Calculated properties

compound; space group; method; formation energy from the elements [eV per atom]
NaCu3F7; C2/c, No. 15; r2SCAN+U; -2.09
FeNi2InN; P4/mmm, No. 123; r2SCAN; -0.12
Hf6CoSb2; P-62m, No. 189; r2SCAN; -0.51
TaFe4Au; F-43m; r2SCAN; -0.02
TiBiSb; Fmmm, No. 69; r2SCAN; -0.28
Y2NiRh4As3; P-4m2, No. 115; r2SCAN; -0.90
YSc5Ir6; Cmmm; r2SCAN; -1.05
UZrS4; C2/m, No. 12; r2SCAN+rVV10; -1.72
La6BiAs2Te3; C2/m; r2SCAN+rVV10; -1.79
FeCo3Si4; R3, No. 146; r2SCAN; -0.43
BaRhIrGa2; I-4m2, No. 119; r2SCAN; -0.65
LaNi2Pt3; P6/mmm, No. 191; r2SCAN; -0.71
AuRh2Te4; C2/m, No. 12; r2SCAN; -0.29
V2Rh6Ir; C2/m, No. 12; r2SCAN; -0.32
BaPd2Ge2; P4/nmm, No. 129; r2SCAN; -0.67
Y2Pt6Ge; P-3m1, No. 164; r2SCAN; -1.04